Calculated properties

* NaPRb2 (P6_3/mmc), under biaxial strain of +0.75% in the (0001) plane: HSE06 hybrid DFT volume 34 Å³ per atom
* Ga4CN2O (I-42m): HSE06 hybrid DFT calculated smallest direct gap 2.853 eV